{"compound": "TaSi4C5", "space_group": "P3m1", "system": "neutral Si vacancy (site 2 of 4), 40-atom cell", "method": "r²SCAN", "density of electronic states g(E) within roughly 0.4 eV on either side of the Fermi level [states/eV per atom]": 0.224}
{"compound": "(110)-oriented B2 iron rhodium surface", "space_group": "Pm-3m", "system": "thickness t = 8.5 Å", "method": "GGA-PBEsol", "remark": "doubtful: it includes the strain energy of another functional's geometry", "surface energy per unit area [J m⁻²]": 2.24}